Simulation summary

## amorphous mixed oxide of indium, gallium and zinc in the atomic proportions 5:1:6, Zn atom (bonded to 4 O; 3.82 Å from the defect) at an O vacancy (charge +2; the missing O was bonded to 2 In and 2 Zn; nearest metals Zn at 2.1 Å, In at 2.2 Å, In at 2.6 Å, Zn at 2.8 Å and Zn at 3.1 Å)
r2SCAN results
remark: such values missed their lab check; a learned potential made the glass
⁶⁷Zn C_Q: -10.8 MHz
quadrupolar asymmetry parameter ηQ: 0.36

## amorphous InZnO_x (In/Zn = 1/2), Zn atom (bonded to 4 O; 3.39 Å from the defect) at interstitial H (charge -1; as H on metal; nearest metals Zn at 1.6 Å, In at 2.2 Å, Zn at 2.4 Å, Zn at 3.1 Å and In at 3.3 Å)
LAK on r²SCAN geometries results
remark: such values missed their lab check; a learned potential made the glass; usually not the lowest form at this charge
⁶⁷Zn C_Q: 18.4 MHz

## amorphous InZnO_x (In/Zn = 1/5), Zn atom (bonded to 4 O; 2.57 Å from the defect) at interstitial H (charge +1; as a hydroxyl; nearest metals Zn at 2.4 Å, Zn at 2.4 Å, Zn at 2.6 Å, Zn at 2.6 Å and In at 2.7 Å)
r2SCAN results
remark: such values missed their lab check; a learned potential made the glass
⁶⁷Zn C_Q: -9.5 MHz
quadrupolar asymmetry parameter ηQ: 0.64

## amorphous mixed oxide of indium, gallium and zinc in the atomic proportions 2:1:3, Zn atom (bonded to 5 O at 1.95 to 2.41 Å), defect-free, quenched sample 4
r2SCAN results
remark: such values missed their lab check; a learned potential made the glass
⁶⁷Zn C_Q: 16.9 MHz
quadrupolar asymmetry parameter ηQ: 0.59

## amorphous Ga-Zn oxide (Ga:Zn = 1:2), Zn atom (bonded to 4 O at 1.91 to 2.01 Å), defect-free, quenched sample 3
r2SCAN results
remark: such values missed their lab check; a learned potential made the glass
⁶⁷Zn C_Q: 12.9 MHz
quadrupolar asymmetry parameter ηQ: 0.40

## amorphous InZnO_x (In/Zn = 2/1), Zn atom (bonded to 4 O; to 5 O without the defect; 2.45 Å from the defect) at interstitial H (charge -1; as H on metal; nearest metals Zn at 1.7 Å, In at 2.0 Å, Zn at 2.5 Å, In at 3.1 Å and In at 3.3 Å)
r2SCAN results
remark: such values missed their lab check; a learned potential made the glass; usually not the lowest form at this charge; includes a lasting rearrangement of the glass
⁶⁷Zn C_Q: -33.1 MHz
quadrupolar asymmetry parameter ηQ: 0.17

## amorphous In-Zn oxide (In:Zn = 1:3), Zn atom (bonded to 4 O; 3.52 Å from the defect) (the higher in coupling of 2 such) at interstitial H (charge -1; as a hydroxyl; nearest metals Zn at 2.2 Å, Zn at 2.4 Å, Zn at 2.5 Å, Zn at 2.5 Å and Zn at 2.6 Å)
LAK on r²SCAN geometries results
remark: such values missed their lab check; a learned potential made the glass; it may ionize in a larger cell; metals trap two of the electrons, and in HSE06 such forms are almost never as stable as charge +1
⁶⁷Zn C_Q: 15.8 MHz

## amorphous mixed oxide of indium, gallium and zinc in the atomic proportions 1:2:1, Zn atom (bonded to 5 O; to 4 O without the defect; 3.97 Å from the defect) at an O vacancy with one H 2.4 Å away (charge -1; as H on metal; the missing O was bonded to 3 Ga; the metals nearest to the vacant site are Ga at 1.4 Å, Zn at 2.0 Å, Ga at 2.3 Å, Zn at 3.0 Å and Ga at 3.2 Å)
HSE06 on r²SCAN geometries results
remark: such values missed their lab check; a learned potential made the glass; metals trap two of the electrons, and in HSE06 such forms are almost never as stable as charge +1; the sign means little, as η is near 1
⁶⁷Zn C_Q: -33.1 MHz

## amorphous mixed oxide of indium, gallium and zinc in the atomic proportions 5:1:3, Zn atom (bonded to 3 O and 1 H; to 4 O without the defect; 1.73 Å from the defect) at an O vacancy holding one H (charge +1; as H on metal; the missing O was bonded to 2 In and 2 Zn; nearest metals Zn at 1.9 Å, Zn at 2.0 Å, In at 2.2 Å, In at 2.4 Å and Ga at 3.3 Å)
r2SCAN results
remark: such values missed their lab check; a learned potential made the glass
⁶⁷Zn C_Q: 19.7 MHz
quadrupolar asymmetry parameter ηQ: 0.68

## amorphous mixed oxide of indium, gallium and zinc in the atomic proportions 1:3:2, Zn atom (bonded to 4 O; 3.43 Å from the defect) at interstitial H (charge -1; as H on metal; nearest metals Zn at 1.8 Å, In at 2.0 Å, Zn at 2.6 Å, Ga at 2.8 Å and Ga at 2.9 Å)
r2SCAN results
remark: such values missed their lab check; a learned potential made the glass; usually not the lowest form at this charge
⁶⁷Zn C_Q: 16.7 MHz
quadrupolar asymmetry parameter ηQ: 0.25

## amorphous mixed oxide of indium, gallium and zinc in the atomic proportions 1:3:6, Zn atom (bonded to 5 O; to 6 O without the defect; 3.46 Å from the defect) at an O vacancy with one H 2.4 Å away (charge -1; as H on metal; the missing O was bonded to 2 In, 1 Ga and 1 Zn; the metals nearest to the vacant site are In at 1.7 Å, Ga at 1.9 Å, Zn at 2.3 Å, In at 2.6 Å and Zn at 3.4 Å)
HSE06 on r²SCAN geometries results
remark: such values missed their lab check; a learned potential made the glass; it may ionize in a larger cell; metals trap two of the electrons, and in HSE06 such forms are almost never as stable as charge +1
⁶⁷Zn C_Q: -18.8 MHz

## amorphous mixed oxide of indium, gallium and zinc in the atomic proportions 4:2:3, Zn atom (bonded to 3 O and 1 H; to 4 O without the defect; 2.13 Å from the defect) at an O vacancy with one H 2.7 Å away (charge -1; as H on metal; the missing O was bonded to 1 In, 1 Ga and 1 Zn; the metals nearest to the vacant site are Zn at 1.8 Å, In at 1.8 Å, In at 2.8 Å, In at 2.9 Å and Ga at 3.1 Å)
HSE06 on r²SCAN geometries results
remark: such values missed their lab check; a learned potential made the glass; metals trap two of the electrons, and in HSE06 such forms are almost never as stable as charge +1
⁶⁷Zn C_Q: -48.7 MHz

## amorphous GaZnO_x (Ga/Zn = 2/1), Zn atom (bonded to 4 O at 1.88 to 2.22 Å), defect-free, quenched sample 7
HSE06 on r²SCAN geometries results
remark: such values missed their lab check; a learned potential made the glass
⁶⁷Zn C_Q: -31.5 MHz

## amorphous GaZnO_x (Ga/Zn = 1/1), Zn atom (bonded to 4 O; 2.87 Å from the defect) at interstitial H (charge -1; as a hydroxyl; nearest metals Zn at 2.3 Å, Zn at 2.5 Å, Zn at 2.6 Å, Zn at 2.6 Å and Ga at 2.8 Å)
r2SCAN results
remark: such values missed their lab check; a learned potential made the glass; metals trap two of the electrons
⁶⁷Zn C_Q: 9.9 MHz
quadrupolar asymmetry parameter ηQ: 0.74

## amorphous GaZnO_x (Ga/Zn = 1/5), Zn atom (bonded to 5 O; 3.36 Å from the defect) at an O vacancy (charge +2; the missing O was bonded to 4 Zn; nearest metals Zn at 1.9 Å, Zn at 2.0 Å, Zn at 2.3 Å, Zn at 2.4 Å and Ga at 2.9 Å)
LAK on r²SCAN geometries results
remark: such values missed their lab check; a learned potential made the glass
⁶⁷Zn C_Q: 17.7 MHz

## low-density a-InGaZnO4 (ρ = 5.24 g/cm³), Zn atom (bonded to 4 O; 3.41 Å from the defect) at interstitial H (charge +1; as a hydroxyl; nearest metals Zn at 2.5 Å, Zn at 2.6 Å, Ga at 3.3 Å, Zn at 3.4 Å and In at 3.4 Å)
r2SCAN results
remark: such values missed their lab check; a learned potential made the glass; includes a lasting rearrangement of the glass
⁶⁷Zn C_Q: 29.2 MHz
quadrupolar asymmetry parameter ηQ: 0.57